Crystal	System	Theory	Remark	Transition-state energy (relative to the separated reactants) [eV]	Activation barrier (from the adsorbed state) [eV]	Shift of the transition-state energy by the inhibitor (inhibited less uninhibited surface, each at its best site) [eV]	Reaction energy (from the separated reactants to the adsorbed products) [eV]	Reaction energy (from the separated reactants to the separated products) [eV]
methylated a-SiO2 slab modeling SiOCH, bearing 2.8 Si-CH3 groups and 1.4 OH groups per nm²	reaction O-H* + Ru(EtCp)2 → O-Ru(EtCp)* + EtCpH (Ru(EtCp)2 = bis(ethylcyclopentadienyl)ruthenium) at a full inhibitor layer of HCOOH (bound by HCOOH + OH* → CHO2* + H2O; 1.4 per nm²), less one molecule per cell,, A = 1.45 nm² per cell	HSE06-D3(BJ)//r2SCAN+rVV10	not checked against measurements; one patch of a glass that a learned potential made; the slab may have a lower form	1.93	2.70	0.69	1.23	2.47